* AgMgCl3 (P21/m, monoclinic): hybrid DFT (HSE06) calculated E_gap 4.33 eV
* sphalerite-type CdTe, Pd-on-Cd substitution (Pd_Cd), 1 in 16: r2SCAN+rVV10 (remark: doubtful) total spin magnetic moment of the cell 0.250 Bohr magnetons, max. atomic spin moment ms 0.083 Bohr magnetons
* BiSbTe3 (P21/m): DFT-LDA volume 32.4 Å³ per atom
* NbPt9Ga2 (P4/mmm), Si substituting for Ga, 1 in 4: DFT (r2SCAN) ΔE_sub 0.30 eV
* AlNiS2 (I-42d, tetragonal): mBEEF total magnetic moment per atom 0.25 μ_B/atom
* Zn7S6Se (R3m, rhombohedral), neutral S vacancy (V_S) (site 6 of 6), 42-atom cell, from the pure elements: hybrid DFT (HSE06) (remark: doubtful: it includes the strain energy of another functional's geometry) formation enthalpy 3.76 eV
* baddeleyite-type TiO2 (P21/c), (010) surface, 7.3 Å film: MACE-MPA-0 (machine-learned potential) surface energy σ 1.29 J m-2 [observed: TiO2 (rutile, P42/mnm): mean surface energy = 2.2 J/m² (calorimetry)]
* TaMo4Se10 (P1), Sb substituting for Mo (site 3 of 4), 1 in 8: HSE06+D3(BJ) electronic density of states near the Fermi level (within about 0.4 eV) 0.142 states/eV per atom
* SnZrHf2S8 (C2/m, monoclinic), nanosheet, 2 layers: DFT-LDA VBM depth below vacuum 6.58 eV
* SnSr2Ge2 (P4/mbm, tetragonal), neutral Sn antisite on the Ge site (Sn_Ge), 30-atom cell: DFT (PBEsol) electronic density of states near the Fermi level (within about 0.4 eV) 0.433 states/eV per atom
* ZnCuPtY3Mg3 (P3, trigonal), neutral Mg vacancy (V_Mg), 27-atom cell, from the pure elements: DFT (r2SCAN) formation enthalpy 1.65 eV
* ordered Pb3SnTe2.5S1.5 (Cm, monoclinic): DFT (r2SCAN) formation energy -0.47 eV/atom
* NiCu7Zn4 (P-1), neutral Cu vacancy (next to 6 Cu and 6 Zn), 24-atom cell: DFT-LDA electronic density of states near the Fermi level (within about 0.4 eV) 0.339 states/eV per atom
* HfZr3Ni4Ga2Sb2 (C2): DFT (r2SCAN) volume 17.9 Å³ per atom
* CsH2I (Pmmn, orthorhombic), (100) facet, 10.8 Å film: PBEsol+D3(BJ) CBM depth below vacuum 1.07 eV
* Rb3OI (P63/mmc, hexagonal), neutral O vacancy (V_O), 30-atom cell: DFT-LDA (remark: doubtful) total spin magnetic moment of the cell 0.000 Bohr magnetons
* TaSn2SSe5 (P3m1), Ga substituting for Sn (next to 6 Se), 1 in 8: r2SCAN+D3(BJ) ΔE_sub 0.14 eV
* ordered LaGa0.5Al3.5 (P4mm, tetragonal), Ce-on-La substitution (Ce_La) (next to 12 Al and 4 Ga), 1 in 8: hybrid DFT (HSE06) electronic density of states near the Fermi level (within about 0.4 eV) 0.374 states/eV per atom, degree of spin polarisation around EF 0.53 %, total spin magnetic moment of the cell 0.971 Bohr magnetons, max. atomic spin moment ms 0.999 Bohr magnetons
* Al7As4Sb3 (Imm2, orthorhombic), neutral Al vacancy (V_Al) (site 1 of 4), 28-atom cell: DFT (r2SCAN) (remark: doubtful) total spin magnetic moment of the cell 0.406 Bohr magnetons, max. atomic spin moment ms 0.125 Bohr magnetons
* AgBi2S3F (P21/m), (010) surface, 7.9 Å film: DFT (PBEsol) surface energy σ 0.39 J m-2
* Ga4InAu3Ba2 (P-4m2, tetragonal): DFT (r2SCAN) electronic density of states near the Fermi level (within about 0.4 eV) 0.475 states/eV per atom
* Mo5Si3 (C2/c, monoclinic), Fe-on-Si substitution (Fe_Si) (next to 8 Mo and 2 Si), 1 in 12: DFT (PBEsol) electronic density of states near the Fermi level (within about 0.4 eV) 0.673 states/eV per atom
* InSc2YN (P4/mmm, tetragonal): vdW-DF3-opt2 electronic density of states near the Fermi level (within about 0.4 eV) 0.489 states/eV per atom
* ordered Ta0.5Nb0.5W (Fm-3m, cubic), neutral W antisite on the Ta site (W_Ta), 32-atom cell: DFT (r2SCAN) avg. 1NN radial relaxation around the defect (+ outward, − inward) -0.025 Å, greatest distance moved by any host atom 0.025 Å
* SnPdAg2F8 (P-1, triclinic): SevenNet-0 (machine-learned potential) (remark: doubtful: it relaxed to a cell whose proportions differ from the given one's by over 8%) volume 16.8 Å³ per atom
* ScPdAuAg (I-4m2): r2SCAN+SOC electronic density of states near the Fermi level (within about 0.4 eV) 0.390 states/eV per atom
* Sn6Ru4Sc (I-42m, tetragonal), (100) facet, 10.2 Å film: DFT (PBEsol) workfunction 4.29 eV
* InZnY2 (Fm-3m, cubic), neutral Y vacancy (V_Y), 32-atom cell, from the pure elements: r2SCAN+D3(BJ)-ATM+SOC formation enthalpy 2.19 eV
* Ag4SiSe4 (Cm, monoclinic), (010) facet, 13.2 Å film: vdW-DF-cx workfunction 5.49 eV
* ordered Hf0.25Ti0.75O2 (Immm, orthorhombic), N-on-O substitution (N_O) (site 2 of 3), 1 in 32: hybrid DFT (HSE06) calculated widest band gap in the vicinity of the Fermi level 2.870 eV, calculated gap between the highest occupied and lowest unoccupied levels 2.870 eV, total spin magnetic moment of the cell 1 Bohr magnetons, max. atomic spin moment ms 0.712 Bohr magnetons
* Mn2PbCl6 (P-31m, trigonal), (11-20) facet, 6.4 Å film: HISS VBM depth below vacuum 7.98 eV
* rhombohedral Al4C3 (R-3m, rhombohedral), Se-on-C substitution (Se_C) (5-fold site), 1 in 27: DFT (PBEsol) ΔE_sub 2.51 eV